Calculated properties

t-phase (P42/nmc) ZrO₂ with an uncompensated O-vacancy concentration of 3.12% of O sites, Zr₃₂O₆₂ supercell in its lowest-energy orientation, clamped to the -2% biaxially strained (111) plane of the polar phase | r2SCAN+rVV10 (remark: this method missed its lab check) | mean static permittivity (at fixed strain) 35.5 | static permittivity normal to the film (at fixed strain, with its fourfold axis at about 55° to the film's normal) 36.5 | lowest principal static permittivity (at fixed strain) 18.0 | middle principal static permittivity (at fixed strain) 40.3 | highest principal static permittivity (at fixed strain) 48.2
P21/c Hf₀.₅Zr₀.₅O₂ with 12.5% of the cations replaced by Al, charge-balanced by O vacancies at 3.12% site concentration, on a (001) polar-phase template at 0% epitaxial strain, in its own energetically favored orientation, one Hf₁₄Zr₁₄Al₄O₆₂ quasirandom configuration | DFT (PBEsol) (remark: not checked against measurements) | mean static permittivity (at fixed strain) 18.6 | static permittivity normal to the film (at fixed strain, with its long axis along the film's normal and its twofold axis in the film's plane) 16.2 | mean optical permittivity 4.92 | lowest principal static permittivity (at fixed strain) 16.1 | middle principal static permittivity (at fixed strain) 19.7 | highest principal static permittivity (at fixed strain) 20.2
rutile TiO₂ with 1 Ti replaced by Sr and 2 interstitial hydrogen in a supercell of 16 formula units, lowest-energy arrangement identified, unstressed, P1, a ≤ b in the ideal rutile setting, single-domain constant-strain response at 0 K | DFT (LDA) (remark: the same calculation in r2SCAN+rVV10 missed its lab check; the rutile cell can't hold a distortion that may lower it; undoped rutile TiO2 comes out much too soft) | mean static permittivity 110 | static permittivity along a 97.7 | static permittivity along b 93.2 | static permittivity along c 138
perovskite BaZrO3 with 4 Ca for Ba in 8 formula units, one quasi-random cell, stress-free, space group Pm, pseudocubic axes a ≤ b ≤ c, single domain at 0 K and fixed strain | r2SCAN+rVV10 with PBEsol's Born charges and ε∞ (remark: this method missed its lab check; the perovskite cell's tilts and polarity may come from its cation order; the cell is polar, so this may be a frozen ferroelectric's response) | mean static permittivity 44.7 | static permittivity along a 40.9 | static permittivity along b 56.9 | static permittivity along c 36.2
polar Pca2₁ ZrO₂ containing Ca on 3.12% of cation sites together with compensating O-site vacancies on 1.56% of O sites, (111) film, -1% biaxial strain, one Zr₃₁CaO₆₃ SQS | DFT (PBEsol) (remark: not checked against measurements) | mean static permittivity (at fixed strain) 25.8 | static permittivity normal to the film (at fixed strain) 26.9 | mean optical permittivity 5.44 | static permittivity along the long axis a (at fixed strain) 22.0 | static permittivity along b (at fixed strain) 27.2 | static permittivity along the polar axis c (at fixed strain) 28.1
tetragonal P42/nmc ZrO₂ with In substituting 6.25% of the cation sites and charge-compensating vacancies on 1.56% of the O sites, cell and ions relaxed to zero stress, single Zr₃₀In₂O₆₃ SQS cell | r2SCAN+rVV10 (remark: this method missed its lab check) | mean static permittivity (at fixed strain) 46.3 | lowest principal static permittivity (at fixed strain) 19.3 | middle principal static permittivity (at fixed strain) 58.3 | highest principal static permittivity (at fixed strain) 61.4
P21/c HfO₂ with 18.8% of the cations replaced by Sm, charge-balanced by O vacancies at 4.69% site concentration, cell and ions relaxed to zero stress, single Hf₂₆Sm₆O₆₁ SQS cell | DFT (PBEsol) | mean static permittivity (at fixed strain) 18.1 | lowest principal static permittivity (at fixed strain) 16.0 | middle principal static permittivity (at fixed strain) 18.7 | highest principal static permittivity (at fixed strain) 19.7
BaSnO₃ (perovskite), film with -1% equibiaxial strain in the (001) plane, I4/mcm symmetry, axes apc ≤ bpc, monodomain, cell fully clamped, 0 K | DFT (PBEsol) (remark: not checked against measurements; functionals give different space groups) | mean static permittivity 19.8 | static permittivity normal to the film 21.4 | static permittivity along a 19.1 | static permittivity along b 19.1 | static permittivity along c 21.4
tetragonal P42/nmc Hf₀.₇₅Zr₀.₂₅O₂ with Al substituting 12.5% of the cation sites and charge-compensating vacancies on 3.12% of the O sites, cell and ions relaxed to zero stress, single Hf₂₁Zr₇Al₄O₆₂ SQS cell | DFT (r2SCAN) (remark: the same calculation in r2SCAN+rVV10 missed its lab check; the tetragonal cell is distorted, and is tetragonal only on average) | mean static permittivity (at fixed strain) 33.6 | lowest principal static permittivity (at fixed strain) 18.8 | middle principal static permittivity (at fixed strain) 29.5 | highest principal static permittivity (at fixed strain) 52.4
tetragonal (P42/nmc) Hf0.5Zr0.5O2 with Gd on 12.5% of the cation sites and compensating vacancies on 3.12% of the O sites, clamped to the polar phase's (111) plane at 0% biaxial strain, in its own lowest orientation, one quasi-random Hf14Zr14Gd4O62 cell | DFT (LDA) (remark: the same calculation in r2SCAN+rVV10 missed its lab check; the tetragonal cell is distorted, and is tetragonal only on average; nearer to cubic than to tetragonal) | mean static permittivity (at fixed strain) 30.1 | static permittivity normal to the film (at fixed strain, with its fourfold axis at about 55° to the film's normal) 26.5 | lowest principal static permittivity (at fixed strain) 26.0 | middle principal static permittivity (at fixed strain) 30.4 | highest principal static permittivity (at fixed strain) 33.8
polar Pca2₁ HfO₂ with cation-site Gd and anion-site F fractions of 6.25% and 3.12% respectively, cell and ions relaxed to zero stress, single Hf₃₀Gd₂O₆₂F₂ SQS cell | DFT (PBEsol) | mean static permittivity (at fixed strain) 22.1 | static permittivity along the long axis a (at fixed strain) 19.5 | static permittivity along b (at fixed strain) 24.2 | static permittivity along the polar axis c (at fixed strain) 22.6
polar Pca2₁ Hf₀.₅Zr₀.₅O₂ containing Ba on 3.12% of cation sites together with compensating O-site vacancies on 1.56% of O sites, (111) film, -3% biaxial strain, one Zr₁₆Hf₁₅BaO₆₃ SQS | DFT (r2SCAN) (remark: not checked against measurements) | mean static permittivity (at fixed strain) 23.0 | static permittivity normal to the film (at fixed strain) 25.0 | mean optical permittivity 4.88 | static permittivity along the long axis a (at fixed strain) 19.6 | static permittivity along b (at fixed strain) 23.0 | static permittivity along the polar axis c (at fixed strain) 26.3
tetragonal (P42/nmc) ZrO2 with La on 6.25% of the cation sites, Y on 6.25% of the cation sites and compensating vacancies on 3.12% of the O sites, stress-free, one quasi-random Zr28La2Y2O62 cell | DFT (PBEsol) (remark: the same calculation in r2SCAN+rVV10 missed its lab check) | mean static permittivity (at fixed strain) 36.7 | lowest principal static permittivity (at fixed strain) 26.5 | middle principal static permittivity (at fixed strain) 36.6 | highest principal static permittivity (at fixed strain) 47.2
rutile TiO₂/SiO₂ (110) superlattice, 2 and 2 cation planes in turn, stress-free, space group Pma2, the ideal rutile cell's axes a ≤ b, single domain at 0 K and fixed strain | DFT (PBEsol) (remark: the same calculation in r2SCAN+rVV10 missed its lab check; functionals disagree on whether it's polar; the cell is polar, so this may be a frozen ferroelectric's response; undoped rutile TiO2 comes out much too soft) | mean static permittivity 55.1 | static permittivity normal to the layers 24.4 | static permittivity along a 33.8 | static permittivity along b 33.8 | static permittivity along c 97.6
tetragonal polymorph of HfO₂ (P42/nmc), epitaxially strained to the (001) plane of the polar phase at -1% biaxial strain, in its own lowest-energy orientation | DFT (LDA) (remark: the same calculation in r2SCAN+rVV10 missed its lab check) | mean static permittivity (at fixed strain) 50.4 | static permittivity normal to the film (at fixed strain, with its fourfold axis in the film's plane) 71.7 | lowest principal static permittivity (at fixed strain) 17.9 | middle principal static permittivity (at fixed strain) 61.6 | highest principal static permittivity (at fixed strain) 71.7
tetragonal P42/nmc Hf₀.₅Zr₀.₅O₂ with Sr substituting 3.12% of the cation sites and charge-compensating vacancies on 1.56% of the O sites, on a (001) polar-phase template at 0% epitaxial strain, in its own energetically favored orientation, one Zr₁₆Hf₁₅SrO₆₃ quasirandom configuration | DFT (r2SCAN) (remark: the same calculation in r2SCAN+rVV10 missed its lab check; the tetragonal cell is distorted, and is tetragonal only on average) | mean static permittivity (at fixed strain) 35.5 | static permittivity normal to the film (at fixed strain, with its fourfold axis in the film's plane) 46.8 | lowest principal static permittivity (at fixed strain) 20.5 | middle principal static permittivity (at fixed strain) 34.8 | highest principal static permittivity (at fixed strain) 51.2
polar orthorhombic HfO₂ (space group Pca2_1) with 3.12% of the cations replaced by Gd and 3.12% by Ta, cell and ions relaxed to zero stress, single Hf₃₀GdTaO₆₄ SQS cell | DFT (r2SCAN) | mean static permittivity (at fixed strain) 22.1 | static permittivity along the long axis a (at fixed strain) 19.6 | static permittivity along b (at fixed strain) 24.3 | static permittivity along the polar axis c (at fixed strain) 22.5
P42/nmc tetragonal Hf₀.₅Zr₀.₅O₂:(Y,F), Y on 6.25% of cation sites, F on 3.12% of anion sites, cell and ions relaxed to zero stress, single Hf₁₅Zr₁₅Y₂O₆₂F₂ SQS cell | r2SCAN+rVV10 (remark: this method missed its lab check) | mean static permittivity (at fixed strain) 47.7 | lowest principal static permittivity (at fixed strain) 19.2 | middle principal static permittivity (at fixed strain) 61.1 | highest principal static permittivity (at fixed strain) 62.8
monoclinic HfO₂ (P21/c) alloyed with Al and V at 6.25% and 6.25% of the metal sites, respectively, cell and ions relaxed to zero stress, single Hf₂₈Al₂V₂O₆₄ SQS cell | DFT (r2SCAN) | mean static permittivity (at fixed strain) 20.2 | lowest principal static permittivity (at fixed strain) 15.5 | middle principal static permittivity (at fixed strain) 22.0 | highest principal static permittivity (at fixed strain) 23.2
polar o-Hf₀.₅Zr₀.₅O₂ with 6.25% of the cations replaced by Ge, cell and ions relaxed to zero stress, single Hf₁₅Zr₁₅Ge₂O₆₄ SQS cell | hybrid DFT (HSE06) | mean static permittivity (at fixed strain) 25.0 | static permittivity along the long axis a (at fixed strain) 19.4 | static permittivity along b (at fixed strain) 28.1 | static permittivity along the polar axis c (at fixed strain) 27.5
tetragonal (P42/nmc) ZrO2 with Ca on 3.12% of the cation sites, compensating vacancies on 1.56% of the O sites and uncompensated vacancies on 3.12% of the O sites, stress-free, one quasi-random Zr31CaO61 cell | r2SCAN+rVV10 (remark: this method missed its lab check) | mean static permittivity (at fixed strain) 45.7 | lowest principal static permittivity (at fixed strain) 20.1 | middle principal static permittivity (at fixed strain) 54.1 | highest principal static permittivity (at fixed strain) 62.8
P21/c HfO₂ with 6.25% of the cations replaced by Y, charge-balanced by O vacancies at 1.56% site concentration, on a (001) polar-phase template at -2% epitaxial strain, in its own energetically favored orientation, one Hf₃₀Y₂O₆₃ quasirandom configuration | DFT (PBEsol) (remark: not checked against measurements) | mean static permittivity (at fixed strain) 17.2 | static permittivity normal to the film (at fixed strain, with its long axis along the film's normal and its twofold axis in the film's plane) 15.0 | mean optical permittivity 4.93 | lowest principal static permittivity (at fixed strain) 14.6 | middle principal static permittivity (at fixed strain) 18.1 | highest principal static permittivity (at fixed strain) 19.0
oxygen-deficient, yttrium-doped ZrO₂ in the polar Pca21 structure (compensating vacancies on 1.56% of O sites, dopants on 6.25% of cation sites and filling adjacent cation layers one by one along the c axis), variable-cell relaxation to zero stress, Zr₃₀Y₂O₆₃ supercell | DFT (PBEsol) | mean static permittivity (at fixed strain) 29.7 | mean optical permittivity 5.42 | static permittivity along the long axis a (at fixed strain) 23.0 | static permittivity along b (at fixed strain) 30.8 | static permittivity along the polar axis c (at fixed strain) 35.4
nitrogen-doped polar orthorhombic ZrO₂ (space group Pca2_1), N on 3.12% of anion sites, compensating V_O on 1.56% of O sites, variable-cell relaxation to zero stress, Zr₃₂O₆₁N₂ supercell | r2SCAN+rVV10 | mean static permittivity (at fixed strain) 25.0 | static permittivity along the long axis a (at fixed strain) 21.5 | static permittivity along b (at fixed strain) 26.0 | static permittivity along the polar axis c (at fixed strain) 27.4
polar orthorhombic (Pca21) HfO2 with Mg on 6.25% of the cation sites and compensating vacancies on 3.12% of the O sites, stress-free, one quasi-random Hf30Mg2O62 cell | hybrid DFT (HSE06) | mean static permittivity (at fixed strain) 20.4 | static permittivity along the long axis a (at fixed strain) 18.0 | static permittivity along b (at fixed strain) 21.2 | static permittivity along the polar axis c (at fixed strain) 22.0
monoclinic (P21/c) Hf0.5Zr0.5O2 with Ba on 3.12% of the cation sites and compensating vacancies on 1.56% of the O sites, stress-free, one quasi-random Zr16Hf15BaO63 cell | DFT (PBEsol) | mean static permittivity (at fixed strain) 19.8 | lowest principal static permittivity (at fixed strain) 16.4 | middle principal static permittivity (at fixed strain) 21.1 | highest principal static permittivity (at fixed strain) 22.1
Hf₀.₅Zr₀.₅O₂, tetragonal, S.G. P42/nmc, cation sites 3.12% In and 3.12% Ta, cell and ions relaxed to zero stress, single Hf₁₅Zr₁₅InTaO₆₄ SQS cell | DFT (LDA) (remark: the same calculation in r2SCAN+rVV10 missed its lab check; the cell is held, and may deform if free) | mean static permittivity (at fixed strain) 58.4 | lowest principal static permittivity (at fixed strain) 19.0 | middle principal static permittivity (at fixed strain) 74.7 | highest principal static permittivity (at fixed strain) 81.6
monoclinic HfO₂ (P21/c) alloyed with In and Nb at 12.5% and 12.5% of the metal sites, respectively, cell and ions relaxed to zero stress, single Hf₂₄In₄Nb₄O₆₄ SQS cell | DFT (PBEsol) | mean static permittivity (at fixed strain) 20.1 | lowest principal static permittivity (at fixed strain) 16.2 | middle principal static permittivity (at fixed strain) 21.2 | highest principal static permittivity (at fixed strain) 22.9
polar Pca2₁ Hf₀.₇₅Zr₀.₂₅O₂ containing Ga on 6.25% of cation sites together with compensating O-site vacancies on 1.56% of O sites, cell and ions relaxed to zero stress, single Hf₂₃Zr₇Ga₂O₆₃ SQS cell | DFT (r2SCAN) | mean static permittivity (at fixed strain) 23.8 | static permittivity along the long axis a (at fixed strain) 19.9 | static permittivity along b (at fixed strain) 24.9 | static permittivity along the polar axis c (at fixed strain) 26.5
P21/c ZrO₂ with 3.12% of the cations replaced by Pb, charge-balanced by O vacancies at 1.56% site concentration, cell and ions relaxed to zero stress, single Zr₃₁PbO₆₃ SQS cell | DFT (PBEsol) | mean static permittivity (at fixed strain) 21.3 | lowest principal static permittivity (at fixed strain) 17.5 | middle principal static permittivity (at fixed strain) 22.4 | highest principal static permittivity (at fixed strain) 23.8
tetragonal (P42/nmc) Hf0.5Zr0.5O2 with N on 3.12% of the anion sites and compensating vacancies on 1.56% of the O sites, stress-free, one quasi-random Hf16Zr16O61N2 cell | hybrid DFT (HSE06) (remark: the same calculation in r2SCAN+rVV10 missed its lab check) | mean static permittivity (at fixed strain) 49.8 | lowest principal static permittivity (at fixed strain) 20.1 | middle principal static permittivity (at fixed strain) 52.8 | highest principal static permittivity (at fixed strain) 76.6
rutile TiO2 with 4 interstitial H and 1 Ti vacancy in 8 formula units, lowest-energy arrangement identified, unstressed, P1, a ≤ b in the ideal rutile setting, single-domain constant-strain response at 0 K | DFT (PBEsol) (remark: the same calculation in r2SCAN+rVV10 missed its lab check; the cell is polar, so this may be a frozen ferroelectric's response; undoped rutile TiO2 comes out much too soft) | mean static permittivity 75.0 | static permittivity along a 67.7 | static permittivity along b 83.3 | static permittivity along c 73.9